First-principles data

* Sc2HfPt3 [Immm]: r²SCAN DOS at the Fermi level (SOC included) 0.40 per eV per atom, binding energy per atom relative to free atoms (SOC included) 6.18 eV/atom
* TaPt12Al3 [P4/mmm]: r²SCAN reflectance at 450 nm 62 %, reflectance at 550 nm 61 %, reflectance at 633 nm 60 %, reflectance at 650 nm 60 %
* KTlCu2Br4 [I222]: r²SCAN+rVV10 occupied Cu 3d band centre relative to the VBM -1.16 eV, 4p-projected electron count per Br site in the occupied bands 5.5, occupied Br 4p band centre relative to the VBM -3.07 eV
* Sc6PtSb2 [P-62m]: r²SCAN shortest Sc–Pt bond length 2.72 angstrom, shortest Sc–Sb bond length 2.99 angstrom
* HfZrNiP [P21/m]: r²SCAN elastic shear modulus 99.7 GPa, Young's modulus E 250 GPa, ν 0.25, D_calc 9.10 g/cc, hydrostatic bulk modulus 169 GPa, A^U 0.20
* Nd3WO6(BO3) [P63]: r²SCAN mean Nd Bader volume 16.1 Å3, mean W Bader volume 9.0 Å3, mean B Bader volume 1.4 Å3, mean O Bader volume 13.7 Å3
* Sc2ZrNi2 [P4/mbm]: r²SCAN electronic density of states at the Fermi level N(EF) 0.84 per eV per atom
* Mo2O2(PO4)(P2O7) [P-1]: r²SCAN+U E above hull 3 meV per atom, D_calc 3.16 g/cc
* CAS2 (CaAl2Si2O8) [P-1]: r²SCAN mean Bader charge on calcium atoms 1.67 e, mean Bader charge on aluminum atoms 2.58 e, mean Bader charge on silicon atoms 3.34 e, mean Bader charge on oxygen atoms -1.69 e
* NiPdPt2 [P4/mmm]: r²SCAN electronic density of states at the Fermi level N(EF) 0.70 per eV per atom
* FeNiSi2 [Cm]: r²SCAN 46 component of the elastic stiffness tensor in Voigt notation -1.8 GPa
* C6H10N4O4 [P-1]: r²SCAN+rVV10 pressure coefficient of the band gap dE_g/dP -17.6 meV/GPa, theoretical derivative of the band gap with respect to ln V 0.27 eV, theoretical derivative of the smallest direct gap with respect to ln V 0.16 eV, hydrostatic bulk modulus 15.5 GPa
* YSc3Ga2 [Immm]: r²SCAN mean Bader charge on yttrium atoms 1.39 e, mean Bader charge on scandium atoms 1.19 e, mean Bader charge on gallium atoms -2.48 e
* Bi2IrS4Br [C2/m]: r²SCAN+rVV10 electron effective mass m* 0.48 m0
* LaAu9Zn3 [C2/m]: r²SCAN mean La Bader volume 20.5 Å3, mean Au Bader volume 20.1 Å3, mean Zn Bader volume 11.5 Å3
* Ho5Si3B [P63/mcm]: r²SCAN bare Drude plasma energy 2.28 eV, smallest principal Drude plasma energy ħω_p 1.74 eV, lowest plasmon excitation energy 15.08 eV, solar absorptance of an opaque sample 49 %, luminous transmittance T_lum for a 10 nm thin film 31 %, hyperbolic spectral bandwidth Δ(ħω) 0.00 eV
* Ti3GaC [Pmmm]: r²SCAN partial DOS of Ti 3d states at EF per eV and Ti atom 0.79, partial DOS of Ga 4s states at EF per eV and Ga atom 0.009, partial DOS of Ga 4p states at EF per eV and Ga atom 0.16, partial DOS of C 2p states at EF per eV and C atom 0.050
* VOF [Ama2]: HSE06 theoretical lowest direct bandgap 2.15 eV
* Sr4InBi [Pmmn]: r²SCAN real permittivity ε′ at 633 nm 0.61, imaginary relative permittivity (2nk) at 633 nm 14
* FeCrSe4 [C2/m]: r²SCAN+rVV10 11 component of the elastic stiffness tensor in Voigt notation 34.4 GPa, 12 component of the elastic stiffness tensor in Voigt notation 33.2 GPa, 13 component of the elastic stiffness tensor in Voigt notation 28.8 GPa, 22 component of the elastic stiffness tensor in Voigt notation 113 GPa, 23 component of the elastic stiffness tensor in Voigt notation 19.3 GPa, 33 component of the elastic stiffness tensor in Voigt notation 87.5 GPa
* Na2TiV2O6 [C2/m]: r²SCAN+U density of states effective mass for electrons 2.9 m0, conduction band effective density of states Nc at 300 K 1.3e+20 cm⁻³, splitting between the lowest CB and the next like-spin CB 0.50 eV, mh 5.0 m0, m*_DOS,h 5.3 m0, Nv at 300 K 3.1e+20 cm⁻³
* C7H13IO5 [C2]: r²SCAN+rVV10 EFG tensor eigenvalue Vzz for I 105 ×10²¹ V/m², ηQ(I) 0.13, magnitude of the I quadrupole coupling constant 1746 MHz, position of the highest-frequency peak in the iodine NQR spectrum 522 MHz
* hexagonal barium aluminate [P63]: r²SCAN mean Bader charge on barium atoms 1.64 e, mean Bader charge on aluminum atoms 2.56 e, mean Bader charge on oxygen atoms -1.69 e
* Ca3RuN3 [Cmcm]: r²SCAN 44 component of the elastic stiffness tensor in Voigt notation 52.5 GPa, 55 component of the elastic stiffness tensor in Voigt notation 45.7 GPa, 66 component of the elastic stiffness tensor in Voigt notation 55.8 GPa
* CuPdAsS2 [Cmc21]: r²SCAN 3d-projected electron count per Cu site in the occupied bands 9.6, mean energy of the filled copper 3d states measured from the Fermi level -2.42 eV, 4d-projected electron count per Pd site in the occupied bands 8.9, mean energy of the filled palladium 4d states measured from the Fermi level -4.24 eV, 4s-projected electron count per As site in the occupied bands 1.7, mean energy of the filled arsenic 4s states measured from the Fermi level -11.48 eV
* KPrSiS4 [P21]: r²SCAN+rVV10 E(VB) − E(VB−1) 0.08 eV
* TaCrMn [Imma]: r²SCAN highest spin moment in any atom-centred sphere 2.15 μB, energy difference E_non-AM − EAM between the most stable non-altermagnetic and altermagnetic orders -102 meV per magnetic atom
* RbNaHgCl4 [P21/m]: r²SCAN+rVV10 E above hull 69 meV per atom, E_coh 2.73 eV/atom, D_calc 3.73 g/cc, formation energy with SOC -1.596 eV/atom
* Ni5AlTe2 [I4/mmm]: r²SCAN+rVV10 interband contribution to ε2 at 0.5 eV 36, interband contribution to ε2 at 0.75 eV 39, interband contribution to ε2 at 1 eV 25, interband contribution to ε2 at 1.25 eV 31, interband contribution to ε2 at 1.5 eV 37, interband contribution to ε2 at 2 eV 23
* TiRhPt4 [C2/m]: r²SCAN 3d-projected electron count per Ti site in the occupied bands 2.7, mean energy of the filled titanium 3d states measured from the Fermi level -2.79 eV, 4d-projected electron count per Rh site in the occupied bands 8.2, mean energy of the filled rhodium 4d states measured from the Fermi level -2.86 eV, 5d-projected electron count per Pt site in the occupied bands 8.9, mean energy of the filled platinum 5d states measured from the Fermi level -3.69 eV
* La4AuGaN [Cmcm]: r²SCAN cell volume per atom 27.9 A^3/atom
* MgMnPd2 [P4/mmm]: r²SCAN + SOC magneto-crystalline anisotropy energy density K_MCA -0.52 MJ/m³, anisotropy energy E_ani -0.20 meV per magnetic atom, total spin magnetisation (μ₀M_spin) 0.89 T